The band of the symmetric B-H stretch of BH2 bonded to Ge and Si (one mode per cell) at the reacting site after the step BH3(g) → BH2* + H* (at the two atoms of one dimer (bare Si and bare Ge)) on otherwise H-covered Si(001)-2×1 (2.4 nm² cell) was studied in r²SCAN+rVV10 (remark: not checked against measurements; this method's intensities are noisy on Si and Ge, and weak ones by twofold or more; the product may have lower forms), where its integrated IR absorption intensity per cell, polarised along the surface normal equals 18 km/mol.
Within r²SCAN+rVV10, the band of the O-H stretch of OH bonded to Si (2 modes per cell) at the reacting site before the step O-H* + SiH2I2 → O-SiH2I* + HI on (101) surface of α-cristobalite SiO<sub>2</sub> with 4.9 Q³ silanols/nm² (1.6 nm² cell) (remark: not checked against measurements) is found to have an integrated IR absorption intensity per cell, polarised along the surface normal of 8.9 km/mol.